Computed values

When an O atom (bonded to 2 Ga and 1 Zn; 2.67 Å from the defect) at an O vacancy holding one H (charge +1; as H on metal; the missing O was bonded to 1 In and 2 Zn; nearest metals Zn at 1.8 Å, In at 2.2 Å, Zn at 2.9 Å, Ga at 3.1 Å and Ga at 3.2 Å) in amorphous InGaZnO4 with a low mass density of 5.24 g cm⁻³ is calculated with r2SCAN (remark: such values missed their lab check; a learned potential made the glass), the ¹⁷O NMR quadrupolar coupling parameter C_Q is -4.62 MHz and the quadrupolar asymmetry parameter η_Q is 0.41.